crystal; space group; theory; lattice parameter along the a axis [Å]; lattice parameter c [Å]
Co2RuMo3Si3; P3m1; r2SCAN; 3.944; 9.900